LAK on r2SCAN geometries run on amorphous In-Ga-Zn oxide (In:Ga:Zn = 2:1:2), H on metal at interstitial H (charge -1) (remark: such values missed their lab check, which had only other elements; a learned potential made the glass; some sites aren't minima in HSE06; some sites include a lasting rearrangement of the glass; most sites probably have a lower form) finished: absolute ²H quadrupole coupling constant C_Q, averaged over 16 sites = 0.058 MHz, ²H C_Q magnitude (min. of 16 sites) = 0.037 MHz, ²H C_Q magnitude (max. of 16 sites) = 0.080 MHz, 1σ scatter of absolute ²H C_Q values over 16 sites = 0.015 MHz, size of the quadrupole coupling C_Q of ²H (mean over the 3 sites where it's bonded to 2 In) = 0.050 MHz, size of the quadrupole coupling C_Q of ²H (mean over the 5 sites where it's bonded to 1 In and 1 Zn) = 0.055 MHz
LAK on r2SCAN geometries run on a-InGaZnO4 (low density, 4.75 g/cc), H on metal at an O vacancy holding one H (charge +1) (remark: such values missed their lab check, which had only other elements; a learned potential made the glass; some sites include a lasting rearrangement of the glass) finished: absolute ²H quadrupole coupling constant C_Q, averaged over 23 sites = 0.060 MHz, ²H C_Q magnitude (min. of 23 sites) = 0.030 MHz, ²H C_Q magnitude (max. of 23 sites) = 0.085 MHz, 1σ scatter of absolute ²H C_Q values over 23 sites = 0.015 MHz, size of the quadrupole coupling C_Q of ²H (mean over the 7 sites where it's bonded to 1 In and 1 Ga) = 0.068 MHz, size of the quadrupole coupling C_Q of ²H (mean over the 3 sites where it's bonded to 1 In and 1 Zn) = 0.059 MHz
LAK on r2SCAN geometries run on amorphous Ga2O3, H on metal at an O vacancy holding two H (charge 0) (remark: such values missed their lab check, which had only other elements; a learned potential made the glass) finished: absolute ²H quadrupole coupling constant C_Q, averaged over 8 sites = 0.081 MHz, ²H C_Q magnitude (min. of 8 sites) = 0.052 MHz, ²H C_Q magnitude (max. of 8 sites) = 0.109 MHz, 1σ scatter of absolute ²H C_Q values over 8 sites = 0.019 MHz
r²SCAN run on amorphous 1:3:2 indium-gallium-zinc oxide, hydroxyl's H at interstitial H (charge -1; with two electrons trapped on metals) (remark: such values missed their lab check, which had only other elements; a learned potential made the glass; some sites may ionize in a larger cell; some sites include a lasting rearrangement of the glass; most sites are probably less stable than at charge +1) finished: absolute ²H quadrupole coupling constant C_Q, averaged over 21 sites = 0.237 MHz, ²H C_Q magnitude (min. of 21 sites) = 0.106 MHz, ²H C_Q magnitude (max. of 21 sites) = 0.302 MHz, 1σ scatter of absolute ²H C_Q values over 21 sites = 0.052 MHz, ²H C_Q magnitude (mean of the 7 sites on O bonded to 1 Ga and 1 Zn) = 0.266 MHz, size of the quadrupole coupling C_Q of ²H (mean over the 3 sites where its O is bonded to 1 In, 1 Ga and 1 Zn) = 0.193 MHz
r²SCAN run on amorphous 3:1:1 indium-gallium-zinc oxide, hydroxyl's H at interstitial H (charge -1; with two electrons trapped on metals) (remark: such values missed their lab check, which had only other elements; a learned potential made the glass; most sites may ionize in a larger cell; most sites include a lasting rearrangement of the glass; most sites are probably less stable than at charge +1) finished: absolute ²H quadrupole coupling constant C_Q, averaged over 15 sites = 0.257 MHz, ²H C_Q magnitude (min. of 15 sites) = 0.177 MHz, ²H C_Q magnitude (max. of 15 sites) = 0.301 MHz, 1σ scatter of absolute ²H C_Q values over 15 sites = 0.036 MHz, size of the quadrupole coupling C_Q of ²H (mean over the 5 sites where its O is bonded to 2 In) = 0.276 MHz, ²H C_Q magnitude (mean of the 3 sites on O bonded to 2 In and 1 Zn) = 0.229 MHz